Computed values

* monoclinic VMgBiO5 (space group P21/c, no. 14), (10-1) slab, outermost layer half a layer of O, subsurface half a layer of O, O, BiMg, O, V, 2 O, V, O, BiMg, O, 2 O, 2 O and O, from the bulk band edges: r²SCAN ionization energy 7.1 eV
* monoclinic hafnium oxide (space group P21/c, no. 14), complex of tungsten at the hafnium position and sulfur at the oxygen position: r²SCAN (remark: some electrons of S_O–W_Hf(-3) may be the host's own; a level of S_O–W_Hf may be missing) metastable triple acceptor level (2-/3-) above E_v 4.45 eV
* triclinic sodium orthogermanate (space group P-1, no. 2), chlorine at the oxygen position, site 2i at 0.35 0.85 0.93, in the growth that favours it most: r2SCAN with HSE06 band edges formation energy E_f of the defect with charge +1 for a Fermi level at the top of the valence band -1.11 eV, formation energy E_f of the defect with charge -1 for a Fermi level at the top of the valence band 6.24 eV
* monoclinic Ba6TeSe2S3 (space group C2/m, no. 12), (100) slab, outermost layer Ba, subsurface BaSeS: r2SCAN+rVV10 E_surf 0.5 J/m²
* Ta2O4.667Se0.333 (space group C2/c, no. 15), random substitutional alloy: r²SCAN (remark: The cell didn't keep the structure that is given, since its atoms moved up to 0.9 Å from their sites, so its values are those of a distorted form) ΔH_mix 101.2 meV per atom, interaction parameter of mixing Ω_mix 2.277 eV per shared site, mass density 8.66 g/cm3, relative excess volume V^E/V_Vegard 0.3 %
* monoclinic Al7YN8 (space group Cm, no. 8), nitrogen vacancy defect, site 2a at 0.7 0 0.01: HSE (remark: further charges may be stable) acceptor ionization energy (0/-) 4.06 eV, acceptor level (0/-) below E_c 0.47 eV
* MnGaSe3 (space group Pnma), (102) surface, ending in Se over Se: r²SCAN mean in-plane tensile surface stress 0.6 N/m
* triclinic TiAlCa2Si2O9F (space group P1, no. 1), (110) slab, outermost layer 2 O, subsurface 2 O and Ca2AlTiSi2OF, from the bulk band edges: r²SCAN ionization energy 7.5 eV
* MgCr3(SO4)6 (space group R3), (01-12) surface, ending in O (out of 3 O) over O and O and, on the other side, ending in 2 O (out of 3 O) over O: r²SCAN average surface energy of the two slab faces 0.52 J/m², mean direction-averaged surface stress (tensile positive) 0.6 N/m
* T2-Al2MgC2 (space group P-3m1, no. 164), beryllium at the aluminum position: HSE acceptor ionization energy (0/-) 0.02 eV, acceptor level (0/-) below E_c 2.47 eV
* orthorhombic NH4CsF2 (space group Pnma, no. 62), hydrogen vacancy defect, site 8d at 0.17 0.55 0.44, in equilibrium with the phases into which the crystal would decompose: r2SCAN with HSE06 band edges formation energy E_f of the defect with charge +1 for a Fermi level at the top of the valence band -0.19 eV, formation energy E_f of the defect with charge 0 for a Fermi level at the top of the valence band 2.75 eV, formation energy E_f of the defect with charge -1 for a Fermi level at the top of the valence band 6.00 eV
* Ho3PON4 (space group I4/mcm), (112) surface, ending in half a plane of P2O2 over N: r²SCAN E_surf 1.7 J/m²